Simulation summary

Within r2SCAN meta-GGA, (100) cleavage through a layer of interstitial H in Mo (Im-3m) (2.52 H atoms/nm² (1 per 4 primitive surface cells), charge-neutral supercell, cleaved between atomic layers 1.58 Å apart) (remark: not checked against measurements; r2SCAN probably overstates the clean faces' magnetism) is found to have a change in the rigid work of separation per H atom (from the pure crystal's) of -1.68 eV, a peak traction (in rigid separation) of 40.0 GPa and a relative change in the peak traction (from the pure crystal's) of -6.8 %.